Calculated properties

Formula, Space group, Theory, Result
MgZr2Sn, I4/mmm, DFT-PBEsol, elastic constant C13 71.65 GPa; elastic constant C33 137.4 GPa; elastic constant C44 81.88 GPa; direction-averaged Drude plasma frequency 3.939 eV; basal-plane Drude plasma energy ħω_p 4.555 eV; c-axis Drude plasma frequency 2.248 eV
Cs2AuH5, I4mm, PBEsol+D3, elastic constant C13 10.37 GPa; elastic constant C33 20.66 GPa; elastic constant C44 5.51 GPa; Poisson's ratio from the Hill-averaged bulk and shear moduli 0.329; polycrystalline P-wave velocity 2.128 km s⁻¹; polycrystalline transverse sound velocity 1.074 km s⁻¹
tetragonal SnCuNi2, "I-4m2, tetragonal", DFT-PBEsol, elastic constant C13 151.9 GPa; elastic constant C33 205.3 GPa; elastic constant C44 66.94 GPa; direction-averaged Drude plasma frequency 6.131 eV; basal-plane Drude plasma energy ħω_p 6.043 eV; c-axis Drude plasma frequency 6.302 eV
tetragonal InBN2, "P-4m2, tetragonal", DFT-PBEsol, elastic constant C13 155.3 GPa; elastic constant C33 429.7 GPa; elastic constant C44 119.3 GPa; Poisson's ratio from the Hill-averaged bulk and shear moduli 0.278; polycrystalline P-wave velocity 7.596 km s⁻¹; polycrystalline transverse sound velocity 4.210 km s⁻¹
BaZn2Ni, R3m, DFT-PBEsol, elastic constant C13 22.21 GPa; elastic constant C33 80.18 GPa; elastic constant C44 6.77 GPa; direction-averaged Drude plasma frequency 4.701 eV; basal-plane Drude plasma energy ħω_p 5.253 eV; c-axis Drude plasma frequency 3.335 eV
tetragonal ordered ZnS0.8Te0.2, "I-4m2, tetragonal", DFT (LDA), elastic constant C13 63.71 GPa; elastic constant C33 103.2 GPa; elastic constant C44 44.90 GPa; Poisson's ratio from the Hill-averaged bulk and shear moduli 0.311; polycrystalline P-wave velocity 5.064 km s⁻¹; polycrystalline transverse sound velocity 2.654 km s⁻¹
trigonal GaBiAg2O4, "P-3m1, trigonal", DFT-PBEsol, elastic constant C13 92.11 GPa; elastic constant C33 344.6 GPa; elastic constant C44 11.75 GPa; Poisson's ratio from the Hill-averaged bulk and shear moduli 0.394; polycrystalline P-wave velocity 4.243 km s⁻¹; polycrystalline transverse sound velocity 1.774 km s⁻¹
rhombohedral HfTeHBr, "R3m, rhombohedral", rev-vdW-DF2, elastic constant C13 9.64 GPa; elastic constant C33 43.70 GPa; elastic constant C44 9.78 GPa; Poisson's ratio from the Hill-averaged bulk and shear moduli 0.251